First-principles data

| compound | space group | method | result |
|---|---|---|---|
| Ti2TaSi2 | P4/mbm | DFT-r2SCAN | density 7.27 g/cm^3; formation energy with respect to competing phases -6 meV/atom; cohesive energy of the solid 6.12 eV atom⁻¹; DOS at the Fermi level 0.41 per eV per atom |
| InBF4 | #62 | r2SCAN+rVV10 | density 3.78 g/cm^3; formation energy with respect to competing phases -97 meV/atom; cohesive energy of the solid 4.82 eV atom⁻¹ |